First-principles data

hybrid DFT (HSE06) run on near-interfacial H_i defect in an a-ZrO2/a-Al2O3 stack, 2.7 Å from interface 1 in a-Al2O3, bonded to 1 O for q = +1 and to 1 Al for q = -1 (remark: one site in one model; one charge is only metastable; this method missed its lab check) finished: (+1/0) charge transition level above the VBM of amorphous ZrO2 = 5.88 eV, energy from the +1/0 transition level up to the amorphous ZrO2 CBM = -0.82 eV, (+1/0) charge transition level above the VBM of amorphous Al2O3 = 5.84 eV, energy from the +1/0 transition level up to the amorphous Al2O3 CBM = -0.40 eV